First-principles data

r²SCAN run on rhombohedral Mg₂LuSbO₆ (space group R3, no. 146), in the unit cell of Mg₂ScSbO₆ finished: effective mass of electrons = 0.44 mₑ
GGA-PBEsol run on SrIn2O4 (space group Ama2), +1.5% biaxial strain in the (001) plane finished: effective mass of electrons = 0.30 mₑ
r2SCAN+D4 run on monoclinic As₂SSe₂ (space group C2/m, no. 12), under 0.5 GPa pressure finished: effective mass of electrons = 0.17 mₑ
TASK run on C2H12N12O4 (space group C2/c), at 4 GPa finished: effective mass of electrons = 8.16 mₑ
r²SCAN run on Be3HgZn3S7 (space group R3m) finished: effective mass of electrons = 0.39 mₑ
GGA-PBEsol run on orthorhombic Zn₃HgS₃Se (space group Amm2, no. 38) finished: effective mass of electrons = 0.11 mₑ
DFT-LDA run on monoclinic C₆HCl₂N₃O₆ (space group C2, no. 5) (remark: doubtful) finished: effective mass of electrons = 7.28 mₑ
optB88-vdW run on triclinic C₁₀H₆Cl₂N₂S₂ (space group P-1, no. 2) finished: effective mass of electrons = 1.09 mₑ
GGA-PBEsol run on MgCdZn4Se6 (space group P3m1) finished: effective mass of electrons = 0.09 mₑ
rev-vdW-DF2 run on monoclinic SO₃ (space group P2₁/c, no. 14), [001] axis strained uniaxially by +1% finished: effective mass of electrons = 0.82 mₑ
HSE run on monoclinic Sr₂Ba₂Mg₂P₂BiSb (space group Cm, no. 8) (remark: doubtful) finished: effective mass of electrons = 0.39 mₑ
r²SCAN run on Ga4B3N7 (space group R3m) finished: effective mass of electrons = 0.42 mₑ
r²SCAN run on rhombohedral Cd₇MgSeTe₇ (space group R3m, no. 160) finished: effective mass of electrons = 0.12 mₑ
GGA-PBEsol run on orthorhombic Sr₂SiS₄ (space group Ama2, no. 40) (remark: doubtful) finished: effective mass of electrons = 0.63 mₑ
MS0 run on Hf2N2Se (space group P63/mmc), -1.6% biaxial strain in the (0001) plane finished: effective mass of electrons = 0.41 mₑ
HISS run on monoclinic GdY₃Lu₄O₁₂ (space group Pm, no. 6) finished: effective mass of electrons = 0.48 mₑ
HSE run on tetragonal LaYO₂Te (space group I4mm, no. 107) (remark: doubtful: the result may have an error that comes from the set-up or the analysis) finished: effective mass of electrons = 4.05 mₑ
r²SCAN run on triclinic Ag₄SiGeS₆ (space group P1, no. 1), [100] axis strained uniaxially by +1% finished: effective mass of electrons = 0.21 mₑ
rSCAN run on scheelite-type YVO₄ (space group I4₁/a, no. 88) (remark: doubtful) finished: effective mass of electrons = 3.17 mₑ
mBJ run on monoclinic BaZrHf₂O₇ (space group C2, no. 5), in the unit cell of BaZrTi₂O₇ (remark: doubtful) finished: effective mass of electrons = 2.76 mₑ
r²SCAN run on tetragonal LiSr₂AuO₄ (space group P4/mmm, no. 123) finished: effective mass of electrons = 1.09 mₑ
r2SCAN+rVV10 run on trigonal MgTiN₂ (space group P3m1, no. 156) (remark: doubtful) finished: effective mass of electrons = 1.37 mₑ
HSE run on triclinic CoTeCl (space group P-1, no. 2), in the unit cell of CoSeCl (remark: doubtful) finished: effective mass of electrons = 0.85 mₑ
GGA-PBEsol run on monoclinic Mg₈TiSi₃S₁₆ (space group Pm, no. 6) finished: effective mass of electrons = 2.61 mₑ